Task: estimate the LAK on r²SCAN geometries result for an In atom (with a share of the trapped electrons; neighbours O at 2.11, 2.20, 2.28 and 2.28 Å; nearest metal In at 2.91 Å; 2.24 Å from the defect) at an O vacancy (charge 0; the missing O was bonded to 4 In; nearest metals In at 1.9 Å, In at 2.2 Å, In at 2.6 Å, In at 2.7 Å and Zn at 3.2 Å) in amorphous In-Ga-Zn oxide (In:Ga:Zn = 2:1:1) (remark: such values missed their lab check, which had only other elements; a learned potential made the glass).
Answer: C_Q(¹¹⁵In) -195 MHz and ηQ 0.32

Q: What does binary-encounter-Bethe (BEB) theory on Hartree-Fock orbitals with an ωB97M-V threshold give for gaseous IrMe (name: methyliridium) (remark: not checked against measurements; Hartree-Fock's electronic state may differ from DFT's)?
A: The ionization rate constant Kiz for Maxwellian electrons at Te = 2 eV is 4.9e-16 m³/s, the ionization rate constant Kiz for Maxwellian electrons at Te = 3 eV is 3.2e-15 m³/s, the ionization rate constant Kiz for Maxwellian electrons at Te = 5 eV is 1.7e-14 m³/s and the ionization rate constant Kiz for Maxwellian electrons at Te = 10 eV is 7.7e-14 m³/s.

Task: estimate the RPBE//rev-vdW-DF2 result for the dissociation of adsorbed N(CH₃)₃ into adsorbed CH₃N(CH₂)CH₃ and H on the Al/Sc-terminated Al₃Sc(111) surface.
Answer: forward barrier Ea,fwd, referenced to the adsorbed reactant 1.42 eV and transition-state energy relative to the gas-phase reactant 1.20 eV

Task: estimate the PBE0-D3(BJ)//ωB97X-D3(BJ) result for the gas-phase electron-impact dissociative ionization e + CF₃Cl → CF₃⁺ + Cl + 2e.
Answer: thermochemical reaction threshold ΔE(0 K) 12.70 eV

Task: estimate the harmonic transition-state theory on optB88-vdW//rev-vdW-DF2 result for the reaction W(CH3)3* → W(CH3)2* + CH3* on Si-terminated tetragonal WSi2(112) (remark: the same calculation in rev-vdW-DF2 missed its lab check on barriers; the saddle has no imaginary mode on a rigid slab; further bonds break past the saddle).
Answer: lg(k_fwd/s⁻¹) at 200 °C 9.2, lg(k_fwd/s⁻¹) at 300 °C 9.8, lg(k_fwd/s⁻¹) at 400 °C 10.2 and log10 of the reverse reaction rate per site in s⁻¹ at unit coverages and 300 °C -5.6

Task: estimate the DD-r²SCAN result for Siᵢ in α-quartz SiO₂ (ground-state structure at each charge state q) (remark: a doubtful state; depends on the cell's size; not checked against measurements).
Answer: defect relaxation volume in charge state +4 at EF = E_VBM 2.2 Å^3, trace of the relaxation volume tensor for q = +4, EF at the CBM 84.9 Å^3, dE_f/dε_∥ ((001) biaxial strain, tension positive, charge state +4, EF = E_VBM) -7 meV/%, dE_f/dε for uniaxial stress ∥ [100] (ε > 0 in tension, q = +4, EF = E_VBM, min. over orientations) -25 meV/% and formation energy change per unit tensile strain under [100] uniaxial stress, highest value over orientations, q = +4, EF at the valence band maximum 36 meV/%

Task: estimate the HSE06 result for wurtzite GaN doped with 16.7% B on the cation sites (no applied stress, one SQS realization with cell contents Ga₄₀B₈N₄₈) (remark: not checked against measurements).
Answer: lattice parameter a 3.075 Å and c-axis lattice parameter 5.043 Å

Task: estimate the transition-state theory on PBEsol result for a single Ru adatom on W(110) with Cr in a quarter of its top layer (remark: not checked against measurements; the added element's arrangement is assumed).
Answer: rate constant k_hop(25 °C) per path, easiest direction 9.8e-08 s⁻¹, rate constant k_hop(100 °C) per path, easiest direction 0.00073 s⁻¹, rate constant k_hop(250 °C) per path, easiest direction 19 s⁻¹ and rate constant k_hop(400 °C) per path, easiest direction 5300 s⁻¹

Task: estimate the rev-vdW-DF2 result for the reaction MoO₂(CH₃)Cl* + H* → MoO₂Cl* + CH₄* on the Mo(111) surface.
Answer: Mo-C separation at the saddle point for the dissociating bond 2.33 Å, forming C-H bond distance at the TS 1.58 Å, magnitude of the imaginary frequency at the transition state in the rigid-slab approximation 1032 cm⁻¹, net Bader charge of the adsorbate at the transition state -1.97 e and ZPE(TS) − ZPE(reactant state) 0.02 eV

Task: estimate the r²SCAN+rVV10 with HSE06 band edges result for Al_Mo in molybdenite (MoS₂) (P6₃/mmc) (remark: this method missed its lab check).
Answer: upper limit of the stable charge-state range 0.00 e

Q: What does transition-state theory on HSE06-D3(BJ)//r²SCAN+rVV10 give for trimethoxy(propyl)silane adsorbed on hydroxylated m-ZrO₂(1̄11) with 4.5 × 10¹⁴ bridging OH/cm² (surface cell area 1.33 nm², p = 10 Pa) (remark: not checked against measurements; includes a rearrangement of the surface)?
A: The log10 of the equilibrium fractional coverage by the intact molecule at 250 °C, ignoring reactions is 0.0.

Q: What does ωB97M-V with measured sublimation enthalpies give for the reaction Rh(EtCp)(chd)(g) + 13 (CH3)2NNH2(g) → Rh(s) + 13 CH3NCH2(g) + 13 HCN(g) + 43/2 H2(g) (chd: 1,3-cyclohexadiene) (remark: this method missed its lab check)?
A: The enthalpy change of the reaction at 298 K is 17.79 eV.

Task: estimate the r²SCAN-D4//ωB97X-D3(BJ) result for the electron-impact fragmentation of LaOF gas into the cation LaO⁺ and the atomic anion F⁻ (remark: not checked against measurements).
Answer: thermochemical reaction threshold ΔE(0 K) 8.13 eV

Task: estimate the r²SCAN ΔSCF result for an O atom (neighbours Zn at 1.83 Å (which has 3 O), Zn at 1.90 Å (4 O), Zn at 1.94 Å (4 O); 2.76 Å from the defect) at an O vacancy holding one H (charge +1; as H on metal; the missing O was bonded to 1 Ga and 2 Zn; nearest metals Ga at 1.9 Å, Zn at 2.0 Å, Zn at 2.6 Å, Zn at 2.8 Å and Zn at 2.9 Å) in amorphous Ga-Zn oxide (Ga:Zn = 1:5) (remark: not checked against measurements; a learned potential made the glass; includes a lasting rearrangement of the glass; without the cell's charged background, about 0.2 eV higher per unit of positive charge).
Answer: O 1s binding energy relative to the average for oxygen in the defect-free film -0.43 eV

Q: What does r²SCAN+rVV10 give for pseudomorphic Zr on Hf(0001) (3 monolayers) (remark: the slab's magnetism may be an artefact)?
A: The vacuum level relative to the Fermi level is 4.12 eV, the nearest-neighbor distance from the first layer to substrate Hf is 3.15 Å, the layer-resolved Hirshfeld spin moment per atom of the top layer, absolute value is 0.95 μB and the surface d-band center vs. EF, top layer is 1.44 eV.

Task: estimate the r²SCAN result for Si_Sc in monoclinic ScAl₇N₈ (Cm) (ordered alloy).
Answer: Bader charge of the Si atom in charge state +1 3.15 e

Task: estimate the transition-state theory on RPBE//r²SCAN+rVV10 result for the etch step F2(g) → F (on a further Si) + F (on its neighbour Ge and a further Si), with the surface's Ge-Si parted (the first reaction of F2 near the Ge-Ge back bond of (*Ge)2GeF2; once the site has reacted with 1 F2) on Si0.5Ge0.5(100)-(2×1), with one F on each dimer atom (1.22 nm² cell) (remark: r2SCAN+rVV10 missed its lab check on barriers; another bond may react more easily; one random arrangement of the alloy; the saddle may be that of another motion).
Answer: log10 of the pseudo-first-order rate constant in s⁻¹ per free site, from the gas at 1 Torr and 25 °C -1.9, log10 of the pseudo-first-order rate constant in s⁻¹ per free site, from the gas at 1 Torr and 250 °C 0.4 and log10 of the pseudo-first-order rate constant in s⁻¹ per free site, from the gas at 1 Torr and 600 °C 1.8

Q: What does r²SCAN + T-matrix and Boltzmann transport give for Mo_B in c-BN (300 K, defect conc. 1E20/cm3, q = +1, 2 unpaired e⁻, relaxation-time approx., excl. free-carrier scattering) (remark: this method missed its lab check on dopants that give free carriers; the defect's scattering is probably a little low; leaves out scattering by the defect's spin or reorientation)?
A: The ν at 50% cumulative κL is 12 THz and the MFP at the 50% point of the phonon thermal conductivity accumulation function is 93 nm.

Q: What does PBEsol ΔSCF on r²SCAN+rVV10 geometries give for a surface Ta atom (bonded to 5 N, and to I of the adsorbate; 0.6 Å below the adsorbate-free surface's top heavy atom; one of 2 alike) beside reacted SiH2I2 (split into H2ISi (on Ta) and I (on Ta)) on bare cubic TaN(100), distorted (coverage 0.65 per nm²) (remark: its lab check passed, but had no case like this; the thin slab distorts; the surface is metastable, as it has a lower form; the slab is probably too thin, so it may be 0.4 eV off; other products may be lower)?
A: The Ta 4f7/2 chemical shift referenced to the substrate's own Ta 4f7/2 line is -0.18 eV.

Task: estimate the rev-vdW-DF2 result for atomic Cl adsorbed on Al-terminated θ-CuAl2(001).
Answer: shortest Cl–Al bond length between adsorbate and surface 2.19 Å

Q: What does r²SCAN+rVV10 give for the reaction Ru(tmm)(CO)3 → Ru(tmm)(CO)2* + CO* (Ru(tmm)(CO)3 = tricarbonyl(trimethylenemethane)ruthenium) at a full inhibitor layer of hexafluoroacetylacetone (enol) (bound by Hhfac → C5HO2F6* + ½ H2; 2.8 per nm²) on bare TiN(100) slab (simulation cell cross-section 1.78 nm²) (remark: not checked against measurements; from a constrained structure, not a true saddle; its electronic state is in doubt)?
A: The transition-state energy relative to the separated reactants is 3.22 eV, the activation energy Ea referenced to the adsorbed state is 3.68 eV and the ETS(inhibited) − ETS(uninhibited), each at its best site is 3.99 eV.

Q: What does transition-state theory on r²SCAN+rVV10 give for the reaction Al-O + H2O → Al-OH + H-O of one molecule with one Al-O bond in amorphous Al₃O₃N network (attack at Al bearing 2 O and 2 N, one 1.79 Å bond chosen as representative, leaving O attached to 3 Al with its other bonds 89° and 131° from it) (remark: not checked against measurements; a learned potential made the glass; other bonds change too; the search is unsure in glasses with a metal; rough, as the saddle's unstable mode wasn't resolved; the attacked bond doesn't fully break; no tunnelling or back reaction)?
A: The log₁₀ k_eff (effective rate per bond in s⁻¹, equilibrium with 1 bar gas, 400 °C) is -9.3 and the log₁₀ k_eff (effective rate per bond in s⁻¹, equilibrium with 1 bar gas, 900 °C) is -3.5.

Q: What does HISS give for self-trapped holes (a peroxide at charge +2) in amorphous Ga2O3 (on atoms within a few Å of an O site at the top of the valence band, originally bonded to Ga at 1.87 Å, Ga at 1.98 Å, Ga at 2.07 Å) (remark: a learned potential made the glass; not checked against measurements, and a related check on crystals missed; one site in one model)?
A: The (2+/0) transition level below the conduction band is 2.64 eV and the (2+/0) transition level above the valence band is 1.85 eV.

Q: What does optB88-vdW//PBE0-D3(BJ) give for the gas-phase reaction SiI2(CH3)2 → C2H6 + SiI2 (remark: not checked against measurements)?
A: The ΔrH(298 K) is 170.6 kJ mol⁻¹.

Task: estimate the ωB97M-V without VV10//ωB97X-D3(BJ) result for gaseous SiCl3(O2CH) (name: trichloro(formato)silane).
Answer: permanent dipole moment 1.63 D

Task: estimate the B2GP-PLYP-D3(BJ)//ωB97X-D3(BJ) result for the gas-phase dissociative ionization e⁻ + HfF(NMe2)2 → HfF(NMe2) + NMe2⁺ + 2 e⁻ (remark: not checked against measurements; a ground state's spin is unsure; the ion is taken intact, though it has a lower isomer).
Answer: thermochemical reaction threshold ΔE(0 K) 12.68 eV

Q: What does rev-vdW-DF2//r²SCAN+rVV10 give for the reaction Ru(dmbd)(CO)2* + H2 → RuH(CO)2(dmbd·H)* on amorphous Si3N4 with 4.3 NH2 and 4.3 NH per nm², carrying the product of Ru(dmbd)(CO)3 → Ru(dmbd)(CO)2* + CO (simulation cell cross-section 1.16 nm²) (remark: not checked against measurements; its edge-sharing tetrahedra may be unusually reactive; one patch of a glass that a learned potential made; the slab has a lower form)?
A: The reaction energy before product desorption, relative to the separated reactants is 0.24 eV.

Task: estimate the HSE06+rVV10 on r²SCAN+rVV10 geometries result for Ir single atom on a free-standing 1H-MoSe₂ monolayer with a single O-for-Se substitution in the top Se layer (remark: not checked against measurements).
Answer: penetration barrier through the sheet from the most stable site 1.41 eV

Task: estimate the ωB97M-V//ωB97X-D3(BJ) result for gaseous tBuF (name: tert-butyl fluoride).
Answer: cation relaxation energy (E_relaxed − E_neutral geometry) -0.97 eV

Q: What does LAK on r²SCAN geometries give for the nearest metal to an H on metal at interstitial H (charge -1) in amorphous In-Ga-Zn-O (In:Ga:Zn = 2:3:1) (remark: such values missed their lab check; a learned potential made the glass; most sites include a lasting rearrangement of the glass; most sites probably have a lower form)?
A: The arithmetic mean of the unsigned ⁷¹Ga quadrupole couplings C_Q (eQV_zz/h) at 4 such gallium sites is 16.8 MHz, the lowest gallium-71 quadrupolar coupling magnitude C_Q across 4 sites where the atom is gallium is 10.2 MHz, the magnitude of the strongest ⁷¹Ga NMR quadrupolar coupling C_Q among 4 such Ga sites is 25.8 MHz and the 1σ variability of the ⁷¹Ga QCC magnitude (C_Q) among 4 Ga sites is 7.1 MHz.

Task: estimate the ωB97M-V//r²SCAN+rVV10 result for trifluoroacetylacetone (enol) adsorbed on bare Si(100), with buckled dimers (p(2×2)) (undissociated, 0.85 molecules/nm²) (remark: the same calculation in r2SCAN+rVV10 missed its lab check).
Answer: adsorption energy (negative if bound) -3.38 eV

Task: estimate the r²SCAN result for In on Al's site in alpha-AlF3 (R-3c) (remark: this charge state isn't settled).
Answer: dNN(In–F) at q = +1 1.98 Å and displacement of In from the lattice site in charge state +1 0.29 Å